Simulation summary

compound & symmetry & functional & result \\
\hline
CoMn4O8 & R-3m & r2SCAN+U & elastic modulus c11 285 GPa; elastic modulus c12 84.2 GPa; elastic modulus c13 47.2 GPa; elastic modulus c33 136 GPa; elastic modulus c44 31.4 GPa; elastic modulus c14 0.6 GPa \\
orthorhombic AgCuSn2Te4 & #42 & r2SCAN+rVV10 & elastic modulus c11 51.1 GPa; elastic modulus c12 27.6 GPa; elastic modulus c13 20.1 GPa; elastic modulus c22 99.7 GPa; elastic modulus c23 40.8 GPa; elastic modulus c33 24.1 GPa \\
orthorhombic Rb(H2SeO3)(HSeO3) & #19 & DFT (r2SCAN) & elastic modulus c11 33.5 GPa; elastic modulus c12 13.1 GPa; elastic modulus c13 13.6 GPa; elastic modulus c22 24.1 GPa; elastic modulus c23 12.5 GPa; elastic modulus c33 35.6 GPa \\
monoclinic PbSe & #8 & r2SCAN+rVV10 & elastic modulus c46 5.3 GPa \\
tetragonal TaMn2Ga5 & #139 & DFT (r2SCAN) & elastic modulus c11 211 GPa; elastic modulus c12 74.8 GPa; elastic modulus c13 81.2 GPa; elastic modulus c33 142 GPa; elastic modulus c44 63.5 GPa; elastic modulus c66 91.4 GPa \\
IrPtBi4 & P2/m & r2SCAN+rVV10 & elastic modulus c11 85.4 GPa; elastic modulus c12 55.0 GPa; elastic modulus c13 56.9 GPa; elastic modulus c22 80.3 GPa; elastic modulus c23 51.7 GPa; elastic modulus c33 78.9 GPa \\
hexagonal ordered Ba0.25Ca0.75S & #194 & r2SCAN+rVV10 & elastic modulus c11 99.3 GPa; elastic modulus c12 34.2 GPa; elastic modulus c13 36.3 GPa; elastic modulus c33 108 GPa; elastic modulus c44 44.3 GPa \\
HoRh2B2C & I4/mmm & DFT (r2SCAN) & elastic modulus c11 295 GPa; elastic modulus c12 185 GPa; elastic modulus c13 171 GPa; elastic modulus c33 311 GPa; elastic modulus c44 24.4 GPa; elastic modulus c66 151 GPa \\
monoclinic SrNiRu2O8 & #12 & r2SCAN+U & elastic modulus c11 56.0 GPa; elastic modulus c12 25.8 GPa; elastic modulus c13 23.0 GPa; elastic modulus c22 129 GPa; elastic modulus c23 51.9 GPa; elastic modulus c33 86.4 GPa \\
tetragonal Ag4Au4Ga & #139 & DFT (r2SCAN) & elastic modulus c11 170 GPa; elastic modulus c12 87.6 GPa; elastic modulus c13 111 GPa; elastic modulus c33 144 GPa; elastic modulus c44 33.3 GPa; elastic modulus c66 9.3 GPa \\
monoclinic Zn2Ta2VO8 & #15 & r2SCAN+U & elastic modulus c44 70.0 GPa; elastic modulus c55 52.0 GPa; elastic modulus c66 32.0 GPa; elastic modulus c15 -1.9 GPa; elastic modulus c25 8.6 GPa; elastic modulus c35 -7.6 GPa \\
monoclinic C6H2N6O2 & #14 & r2SCAN+rVV10 & elastic modulus c46 -0.9 GPa \\
orthorhombic ScPdAl & #62 & DFT (r2SCAN) & elastic modulus c11 144 GPa; elastic modulus c12 82.5 GPa; elastic modulus c13 92.9 GPa; elastic modulus c22 190 GPa; elastic modulus c23 98.8 GPa; elastic modulus c33 176 GPa \\
triclinic YZr9O20 & #1 & DFT (r2SCAN) & elastic modulus c24 38.7 GPa; elastic modulus c25 -20.7 GPa; elastic modulus c26 -63.8 GPa; elastic modulus c34 1.7 GPa; elastic modulus c35 69.5 GPa; elastic modulus c36 -20.8 GPa \\
orthorhombic VMo2Si6 & #21 & DFT (r2SCAN) & elastic modulus c44 160 GPa; elastic modulus c55 164 GPa; elastic modulus c66 177 GPa \\
CeIrGe & Pnma & DFT (r2SCAN) & elastic modulus c11 152 GPa; elastic modulus c12 76.7 GPa; elastic modulus c13 97.6 GPa; elastic modulus c22 192 GPa; elastic modulus c23 135 GPa; elastic modulus c33 198 GPa \\
Mg2InTaO6 & R3 & DFT (r2SCAN) & elastic modulus c15 -5.4 GPa \\
monoclinic Y6N3SeS2 & #12 & DFT (r2SCAN) & elastic modulus c46 -11.5 GPa \\
orthorhombic FePd5 & #65 & DFT (r2SCAN) & elastic modulus c44 94.0 GPa; elastic modulus c55 90.2 GPa; elastic modulus c66 98.5 GPa \\
La3NSe3 & Pnma & r2SCAN+rVV10 & elastic modulus c11 56.2 GPa; elastic modulus c12 49.7 GPa; elastic modulus c13 25.4 GPa; elastic modulus c22 117 GPa; elastic modulus c23 41.3 GPa; elastic modulus c33 93.8 GPa \\
orthorhombic Ba2FeAs2 & #72 & r2SCAN+rVV10 & elastic modulus c44 14.9 GPa; elastic modulus c55 23.1 GPa; elastic modulus c66 14.8 GPa \\
CuGa2AsTe2 & I-4m2 & r2SCAN+rVV10 & elastic modulus c11 113 GPa; elastic modulus c12 27.0 GPa; elastic modulus c13 48.3 GPa; elastic modulus c33 92.8 GPa; elastic modulus c44 42.6 GPa; elastic modulus c66 22.0 GPa \\
orthorhombic CuGa4 & #63 & DFT (r2SCAN) & elastic modulus c11 133 GPa; elastic modulus c12 57.9 GPa; elastic modulus c13 48.5 GPa; elastic modulus c22 81.2 GPa; elastic modulus c23 73.9 GPa; elastic modulus c33 113 GPa \\
tetragonal Hf3MnFe2 & #123 & DFT (r2SCAN) & elastic modulus c11 230 GPa; elastic modulus c12 54.0 GPa; elastic modulus c13 70.5 GPa; elastic modulus c33 220 GPa; elastic modulus c44 62.2 GPa; elastic modulus c66 67.1 GPa \\